According to r²SCAN+rVV10, monoclinic TaHg3ClF5 [Cm, monoclinic] has a total magnetic moment per atom of 0.00 μ_B/atom. According to r²SCAN+rVV10, trigonal lithium tin fluoride (Li2SnF6) [P-31m, trigonal] has a total magnetic moment per atom of 0.00 μ_B/atom. According to r²SCAN, rhombohedral SrTeO3 [R3m, rhombohedral] has a total magnetic moment per atom of 0.00 μ_B/atom. At the r²SCAN level, tetragonal TaBO4 [I41/amd, tetragonal] shows a total magnetic moment per atom of 0.00 μ_B/atom.